First-principles data

crystal	system	theory	remark	E(+2/+1) − E_V, with E_V of In0.5Ga0.5As [eV]
Ga dangling bond (backed by three As) with Si in place of the Ga near the interface of Al2O3 on In0.5Ga0.5As(110)	distance into In0.5Ga0.5As from interface 1: 1.1 Å (upper (110) face of In0.5Ga0.5As, Al2O3 overlayer)	r2SCAN	one site in one model; one charge is only metastable; the same calculation in HSE06 missed its lab check	-0.22